At the HSE06-D3(BJ) on r2SCAN+rVV10 geometries level, a bilayer of MoSSe (S-Mo-Se from the bottom) on WSe2 midway between AbA BcB and AbA CaC stacking (site letters run upward, cations lowercase and anions uppercase, layers constrained to equal in-plane lattice constants) (remark: not checked against measurements; sensitive to the layer spacing, which this method didn't relax) shows a relative stacking energy (AbA BcB set to zero) of 33.26 meV per unit cell.